NbI$_5$* → NbI$_4$* + I* elementary reaction on Si-terminated NbSi$_2$ ((10$\bar{1}$2) facet) with an I precoverage of 5.2 per nm², supercell area of 1.53 nm² by optB88-vdW//rev-vdW-DF2 (remark: the same calculation in rev-vdW-DF2 missed its lab check on clean surfaces' barriers; only an estimate, as no saddle converged; it binds differently on the clean surface) → E$_{TS}$(covered) − E$_{TS}$(clean), both relative to the gas phase 2.03 eV
bimolecular surface step RuCl(CO)$_3$(ad) + Al(CH$_3$CH(CH$_2$)CH$_3$)3Cl(ad) → Ru(CH$_3$CH(CH$_2$)CH$_3$)Cl(CO)$_3$(ad) + Al(CH$_3$CH(CH$_2$)CH$_3$)2Cl(ad) on the Al/Ru-terminated (110) facet of RuAl by rev-vdW-DF2 (remark: this method missed its lab check; a much lower path may exist) → ΔE‡ from the separately adsorbed reactants 1.93 eV
Pd/Au(111) (single adatom, B step, triangular microfacet) by transition-state theory on RPBE with r2SCAN+rVV10's prefactor (remark: the same calculation in r2SCAN+rVV10 missed its lab check on barriers; the prefactor is assumed, and may be tenfold off) → frequency per pathway of exchange descent at the step edge at 25 °C 8.6e+07 s⁻¹, frequency per pathway of exchange descent at the step edge at 100 °C 6.6e+08 s⁻¹, frequency per pathway of exchange descent at the step edge at 250 °C 6.9e+09 s⁻¹, frequency per pathway of exchange descent at the step edge at 400 °C 2.5e+10 s⁻¹
thermal ALD of iridium films on Ir(111) from Ir(CH$_2$CHCH$_2$)$_3$, with H$_2$O as the second reactant, doses: 10 Pa for 2 s then 100 Pa for 10 s, with 5 s purges by a mean-field microkinetic model on r2SCAN+rVV10//rev-vdW-DF2 (worse than guessing on published processes) (remark: this model missed its lab check; the precursor already loosens a ligand as it lands; the model has no sink for the precursor's carbon, so any that stays limits growth; no growth of Ir, with solid C favoured; that may be false, as this functional puts deposition too far uphill) → net Ir gain per ALD cycle at a substrate temperature of 200 °C 0.0099 atoms/nm²
monoclinic HfO$_2$, Y$_{\mathrm{Hf}}$–W$_{\mathrm{Hf}}$ complex, charge -1, spin 1, about C1 symmetry, nucleus: Hf with 7 O at 2.05 to 2.25 Å, 3.41 Å from the atom with the most spin by DD-PBE0 on HSE06 geometries (remark: hardly checked against measurements for such a metal; the isotropic part lacks core polarization) → isotropic component of the ¹⁷⁷Hf hyperfine tensor 7.82 MHz, dipolar ¹⁷⁷Hf hyperfine coupling constant T (A∥ = a$_{iso}$ + 2T) -0.24 MHz
amorphous Si$_2$N$_2$O with surface concentrations [NH$_2$] = 1.7 nm⁻², [OH] = 3.4 nm⁻² and [NH] = 3.4 nm⁻², etch step (*O)Si(OH)3 + H2O(g) + H2O(g) → *OH + H2O(g) + Si(OH)4(g) (H2O breaking the last Si-O back bond, with a second H2O as the proton's relay; once the site has reacted with 2 H2O), Si site with initial Si-O bond lengths of 1.62, 1.62, 1.63 and 1.63 Å, cleavage of the 1.62 Å bond, 1.18 nm² surface cell by rev-vdW-DF2//r2SCAN+rVV10 (remark: not checked against measurements; its edge-sharing tetrahedra may be unusually reactive; one patch of a glass that a learned potential made; one site of one small amorphous model; the surface is metastable, as it has a lower form) → reaction energy from separated reactants to separated products 0.83 eV, adsorbed product complex energy with respect to the isolated reactants -0.75 eV, total desorption energy of the two gaseous products 1.58 eV
rhombohedral perovskite LaAlO$_3$, Ti$_{\mathrm{Al}}$, total spin moment of 0 μB in the +1 charge state and 1 μB in the 0 charge state by HISS (remark: from an extrapolated curve; such barriers missed their lab check, and real ones can be far lower) → classical thermal barrier for electron capture from the 1D configuration-coordinate model, starting charge state +1 0.13 eV
the aqueous cleavage of the Hf-O bond of Hf(OH)3-OAl(OH)2(H2O) (a cluster model of doped or mixed HfO2) by HCl, 3 further explicit waters, etchant at 1 mol/L, its parts already together, direct path with no adduct by PBE0-D3(BJ)/SMD//B3LYP-D4 (remark: this method missed its lab check; the change with temperature is unreliable; the metal has fewer neighbors than in many solids, so may react far more easily than its film; the metal may hold too few waters; ωB97M-V's barriers on metals are below measured ones; forms with a further bridge, which can be much lower, were left out) → lg(k/s⁻¹) per bond from Eyring theory at 80 °C and c(preassociated etchant) = 1 mol/L 3.2
OH-terminated m-ZrO$_2$($\bar{1}$11) (4.5 bridging OH nm⁻²), C atom (bonded to 3 H and C) of intact adsorbed SiMe3(OEt), surface coverage 0.75 nm⁻² by r2SCAN+rVV10 (remark: a bond of the surface opens) → C–H bond length 1.09 Å, C–C bond length 1.51 Å, vertical position with respect to the top non-H surface atom prior to adsorption 2.3 Å
cubic GaAs, V$_{\mathrm{As}}$–Se$_{\mathrm{As}}$ complex, in the energetically most favorable arrangement on its migration route by PBEsol (remark: the pair may not be bound; a rival form or path lies close; the same calculation in r2SCAN missed its lab check) → minimum principal component of the elastic dipole tensor, charge state +2, Fermi level at the valence band maximum (positive for expansion) -7.2 eV, intermediate principal value of the force dipole tensor (elastic dipole, positive for dilation of the crystal) in the +2 charge state, E$_F$ at the valence band top 0.1 eV, largest principal value of the elastic dipole tensor in charge state +2 with the Fermi level at the VBM (positive for lattice expansion) 2.0 eV
gas-phase ligand exchange Pt(CH$_3$)$_2$(cod) + SiH$_2$I$_2$ → Pt(CH$_3$)(cod)I + SiH$_2$ICH$_3$, cod: 1,5-cyclooctadiene by transition-state theory with Eckart tunneling on ωB97M-V//ωB97X-D3(BJ) (remark: not checked against measurements; part of the path wasn't followed, so the barrier may be higher) → common logarithm of the limiting high-pressure reaction probability per collision at 100 °C -19.2, common logarithm of the limiting high-pressure reaction probability per collision at 200 °C -16.6, common logarithm of the limiting high-pressure reaction probability per collision at 300 °C -14.9, common logarithm of the limiting high-pressure reaction probability per collision at 400 °C -13.7
a-In–Ga–Zn–O with cation ratio In:Ga:Zn = 3:2:1, Ga atom (bonded to 4 O; 2.92 Å from the defect) at an O vacancy holding one H (charge -1; as H on metal; the missing O was bonded to 1 In, 2 Ga and 1 Zn; nearest metals Ga at 1.8 Å, In at 1.9 Å, Ga at 2.3 Å, Zn at 2.3 Å and Ga at 3.5 Å) by LAK on r2SCAN geometries (remark: such values missed their lab check; a learned potential made the glass; metals trap two of the electrons, and in HSE06 such forms are almost never as stable as charge +1; the sign means little, as η is near 1) → gallium-71 quadrupolar coupling C_Q 6.1 MHz
the gas-phase protolysis MoO2Cl2 + PH3 → MoO2(PH2)Cl + HCl by ωB97X-D3(BJ) → length of the newly formed Mo–P bond in the first product 2.43 Å, Mayer bond index for the Mo-P bond formed in the first product 1.04, Mo Hirshfeld charge (first product) 0.82 e, new H–Cl bond length in the second product 1.28 Å, H–Cl Mayer bond order in the second product (new bond) 0.99
wurtzite AlN (P63mc), Si on Al's site next to Y on Al's site, charge -1 by r2SCAN → Bader partial charge q on one nitrogen atom lying 4.3 Å from the defect center -2.39 e
interstitial H near the interface of HfO2 on GaN(0001), 1.1 Å into the amorphous HfO2 from interface 1, the Ga face, (0001), of GaN against HfO2, bonded to 1 O at charge +1, bonded to 1 Ga + 1 Hf at charge -1, Fermi level at the VBM of GaN, against H2 molecules by HSE06 (remark: one site in one model; the H stays a proton, with its electrons on the stack's own atoms; not checked against measurements) → defect formation energy E$_f$ for q = 0 2.31 eV
antiparallel GaSe-type AlSe/SnS$_2$ heterobilayer (AlSe on top) in AbC/BaaB stacking, sites labeled bottom to top, uppercase for anions and lowercase for cations, strained to the same lattice parameter by LDA (remark: not checked against measurements) → energy relative to AbC AccA stacking 10.54 meV per unit cell, spacing of the atomic planes bounding the van der Waals gap 3.004 Å, potential step (top vacuum minus bottom vacuum) 100.6 mV, frequency of the shearing vibration between rigid layers 16.7 cm-1, rigid-layer breathing mode frequency 30.8 cm-1